Calculations on the band of the torsion of OH bonded to Si (one mode per cell) at the reacting site before the step O-HfCl3* + HCOOH → O-HfCl2(O2CH)* + HCl (earlier: HfCl4 binds at O-H and loses Cl as HCl) on alpha-cristobalite SiO2 (101) surface carrying 4.9 × 10¹⁴ single silanols/cm² (1.6 nm² cell) with rev-vdW-DF2 (remark: such values missed their lab check in r2SCAN+rVV10) yield a harmonic vibrational wavenumber ν̃ of 501 1/cm.